formula & symmetry & functional & ΔH$_f$ [eV/atom] \\
\hline
LiAgBrI & R3m & PBE & -0.88 \\